compound; case; functional; remark; result
crystalline silicon (Fd-3m) with 3.9×10²⁰ cm⁻³ of selenium impurities occupying 0.781% of the lattice sites; periodically repeated neutral dopants, lattice constants fixed at the undoped r2SCAN values, no SOC; LAK on r2SCAN geometries; "not checked against measurements; its carriers are neither clearly free nor bound"; "shift of the valence band maximum on doping, referenced to the host atomic cores -0.042 eV; unfolded weight at the valence band edge Ev 98 %; projection of the VBM state onto Se 0.7 %"
ZnTe:I (F-43m, [I] = 1.1×10²¹ cm⁻³, 6.25% of the Te sublattice); periodic impurity array (q = 0), undoped r2SCAN+rVV10 latt. params., w/o SOC; DFT (r2SCAN); not checked against measurements; "shift of the valence band maximum on doping, referenced to the host atomic cores -0.114 eV; unfolded weight at the valence band edge Ev 96 %; projection of the VBM state onto I 2.1 %; ΔEC on doping (host-core aligned) -0.112 eV; spectral weight retained by the conduction band edge 99 %; fraction of the conduction band edge state on iodine 2.6 %"
MgZnO2, Pmc2₁ phase, with 12.5% of Mg replaced by Mo (2.6 × 10^21 cm^-3); ordered alloy, periodic array of neutral dopants, at the undoped r2SCAN lattice, site symmetry 1, no spin-orbit coupling; HSE06 on r2SCAN geometries; "not checked against measurements; the host is distorted throughout the cell; another form is close in energy, and other methods may prefer it"; "shift of the valence band maximum on doping, referenced to the host atomic cores -0.067 eV; unfolded weight at the valence band edge Ev 68 %; projection of the VBM state onto Mo 0.5 %; spin splitting at the top of the valence band (E_minority − E_majority) 0.031 eV"
InN:Si (P6_3mc, N_Si = 4.5×10²⁰ cm⁻³, substitutional on 1.39% of the In sublattice); periodically repeated neutral dopants, lattice constants fixed at the undoped r2SCAN values, no SOC; LAK on r2SCAN geometries; not checked against measurements; "shift of the valence band maximum on doping, referenced to the host atomic cores -0.022 eV; unfolded weight at the valence band edge Ev 96 %; projection of the VBM state onto Si 0.1 %; ΔEC on doping (host-core aligned) -0.027 eV; spectral weight retained by the conduction band edge 99 %; fraction of the conduction band edge state on silicon 0.4 %"
rutile GeO2 (P42/mnm) with H/(H+O) = 3.12% (2.2×10²¹ cm⁻³); periodically repeated neutral dopants, lattice constants fixed at the undoped r2SCAN values, no SOC; DFT (r2SCAN); "not checked against measurements; its carriers are neither clearly free nor bound"; "shift of the valence band maximum on doping, referenced to the host atomic cores -0.099 eV; unfolded weight at the valence band edge Ev 94 %; projection of the VBM state onto H 0.0 %; ΔEC on doping (host-core aligned) 0.346 eV; spectral weight retained by the conduction band edge 92 %; fraction of the conduction band edge state on hydrogen 2.3 %"
GaN:In (P63mc, [In] = 2.7×10²¹ cm⁻³, 6.25% of Ga sites); periodically repeated neutral dopants, lattice constants fixed at the undoped r2SCAN values, no SOC; HSE06 on r2SCAN geometries; not checked against measurements; "shift of the valence band maximum on doping, referenced to the host atomic cores 0.065 eV; unfolded weight at the valence band edge Ev 91 %; projection of the VBM state onto In 4.3 %; ΔEC on doping (host-core aligned) -0.075 eV; spectral weight retained by the conduction band edge 99 %; fraction of the conduction band edge state on indium 4.6 %"
3C-SiC (F-43m) with Ti on 6.25% of the Si sites (3.0×10²¹ cm⁻³); periodic array of neutral dopants, at the undoped r2SCAN lattice, no spin-orbit coupling; TASK on r2SCAN geometries; not checked against measurements; "shift of the valence band maximum on doping, referenced to the host atomic cores -0.216 eV; unfolded weight at the valence band edge Ev 92 %; projection of the VBM state onto Ti 4.4 %; ΔEC on doping (host-core aligned) 0.014 eV; spectral weight retained by the conduction band edge 84 %; fraction of the conduction band edge state on titanium 12 %"
CdSe:Al (wurtzite, P63mc) with Al_Cd on 6.25% of the Cd sublattice, 1.1×10²¹ cm⁻³; periodic impurity array (q = 0), undoped r2SCAN+rVV10 latt. params., w/o SOC; LAK on r2SCAN geometries; not checked against measurements; "shift of the valence band maximum on doping, referenced to the host atomic cores -0.061 eV; unfolded weight at the valence band edge Ev 83 %; projection of the VBM state onto Al 0.1 %; ΔEC on doping (host-core aligned) -0.149 eV; spectral weight retained by the conduction band edge 96 %; fraction of the conduction band edge state on aluminum 4.4 %"
AlSb (F-43m) with Be on 6.25% of the Al sites (1.1×10²¹ cm⁻³); periodic array of neutral dopants, at the undoped r2SCAN+rVV10 lattice, no spin-orbit coupling; DFT (r2SCAN); not checked against measurements; "shift of the valence band maximum on doping, referenced to the host atomic cores 0.126 eV; unfolded weight at the valence band edge Ev 99 %; projection of the VBM state onto Be 1.2 %; ΔEC on doping (host-core aligned) 0.099 eV; spectral weight retained by the conduction band edge 99 %; fraction of the conduction band edge state on beryllium 1.3 %"
MgZnO2:Al (Pmc2₁, No. 26) with Al substituting for 3.12% of the Mg (6.6×10²⁰ cm⁻³); neutral dopants arranged periodically in an ordered alloy, fixed undoped r2SCAN cell, without spin-orbit interaction; LAK on r2SCAN geometries; not checked against measurements; "shift of the valence band maximum on doping, referenced to the host atomic cores -0.015 eV; unfolded weight at the valence band edge Ev 95 %; projection of the VBM state onto Al 0.0 %; ΔEC on doping (host-core aligned) -0.051 eV; spectral weight retained by the conduction band edge 99 %; fraction of the conduction band edge state on aluminum 0.7 %"
GaP (F-43m) with C on 3.12% of the P sites (7.7×10²⁰ cm⁻³); periodic array of neutral dopants, at the undoped r2SCAN lattice, no spin-orbit coupling; DFT (r2SCAN); not checked against measurements; "shift of the valence band maximum on doping, referenced to the host atomic cores 0.046 eV; unfolded weight at the valence band edge Ev 99 %; projection of the VBM state onto C 2.2 %; ΔEC on doping (host-core aligned) 0.050 eV; spectral weight retained by the conduction band edge 98 %; fraction of the conduction band edge state on carbon 0.4 %"
Si-doped anatase TiO2 (I41/amd) with 6.25% of the Ti sites substituted (1.8×10²¹ cm⁻³); periodically repeated neutral dopants, lattice constants fixed at the undoped r2SCAN values, no SOC; DFT (r2SCAN); not checked against measurements; "shift of the valence band maximum on doping, referenced to the host atomic cores 0.065 eV; unfolded weight at the valence band edge Ev 96 %; projection of the VBM state onto Si 0.0 %; ΔEC on doping (host-core aligned) 0.072 eV; spectral weight retained by the conduction band edge 93 %; fraction of the conduction band edge state on silicon 0.1 %"
As-substituted diamond (Fd-3m, As/(As+C) = 1.56%, As content 2.8×10²¹ cm⁻³); periodically repeated neutral dopants, lattice constants fixed at the undoped r2SCAN values, no SOC; HSE06 on r2SCAN geometries; not checked against measurements; "shift of the valence band maximum on doping, referenced to the host atomic cores -0.001 eV; unfolded weight at the valence band edge Ev 97 %; projection of the VBM state onto As 2.4 %; ΔEC on doping (host-core aligned) -0.286 eV; spectral weight retained by the conduction band edge 97 %; fraction of the conduction band edge state on arsenic 8.5 %"
Si3Ge (P-4m2) with Sn on 0.521% of the Si sites (1.9×10²⁰ cm⁻³); ordered alloy, periodic array of neutral dopants, site beside 2 Si and 2 Ge, at the undoped r2SCAN lattice, site symmetry mm2, no spin-orbit coupling; TASK on r2SCAN geometries; "not checked against measurements; another form is close in energy, and other methods may prefer it"; "shift of the valence band maximum on doping, referenced to the host atomic cores 0.009 eV; unfolded weight at the valence band edge Ev 99 %; projection of the VBM state onto Sn 1.0 %; ΔEC on doping (host-core aligned) 0.000 eV; spectral weight retained by the conduction band edge 100 %; fraction of the conduction band edge state on tin 0.4 %"
GaAs:Ca (F-43m, [Ca] = 1.4×10²¹ cm⁻³, 6.25% of the Ga sublattice); periodically repeated neutral dopants, lattice constants fixed at the undoped r2SCAN values, no SOC; DFT (r2SCAN); not checked against measurements; "shift of the valence band maximum on doping, referenced to the host atomic cores 0.080 eV; unfolded weight at the valence band edge Ev 88 %; projection of the VBM state onto Ca 4.4 %; ΔEC on doping (host-core aligned) 0.139 eV; spectral weight retained by the conduction band edge 84 %; fraction of the conduction band edge state on calcium 0.1 %"
GaN:Al (P63mc, [Al] = 2.7×10²¹ cm⁻³, 6.25% of Ga sites); periodically repeated neutral dopants, lattice constants fixed at the undoped r2SCAN values, no SOC; DFT (r2SCAN); not checked against measurements; "shift of the valence band maximum on doping, referenced to the host atomic cores -0.041 eV; unfolded weight at the valence band edge Ev 97 %; projection of the VBM state onto Al 0.5 %; ΔEC on doping (host-core aligned) 0.057 eV; spectral weight retained by the conduction band edge 100 %; fraction of the conduction band edge state on aluminum 1.1 %"